Task: estimate the vdW-DF3-opt2 result for InPt2Sr2 (C2/c, No. 15) (remark: doubtful: it includes the strain energy of another functional's geometry).
Answer: formation energy -0.85 eV per atom

Q: What does hybrid DFT (HSE06) give for GaY3S6 (Cmc21, No. 36)?
A: The formation energy is -1.95 eV per atom.